First-principles data

| Crystal | Space group | Functional | Remark | Result |
|---|---|---|---|---|
| orthorhombic neodymium metaphosphate | C2221 | HSE06 | - | high-frequency dielectric constant ε∞ 2.58; refractive index n 1.61; optical birefringence 0.052; electronic zero-frequency reflectivity R(0) 0.054; electronic polarisability 14.5 Å³ per formula unit |
| cubic CuCo4GaS8 | F-43m | r²SCAN with spin–orbit coupling | The undoped crystal's own electrons and holes change the coefficient by 10 μV/K or more up to 10¹⁸ per cm³ at 600 K and up to 10²⁰ at 900 K, and the second set's often at heavier doping and lower temperature too. Those values, of which some even have their sign reversed, hang on the gap, and on giving electrons and holes the same relaxation time. r2SCAN usually makes a gap too narrow. HSE06 gives these bands a gap of 1.56 eV | S (undoped, τ ∝ 1/DOS, 600 K) -721 μV K⁻¹; S (undoped, τ ∝ 1/DOS, 900 K) -491 μV K⁻¹ |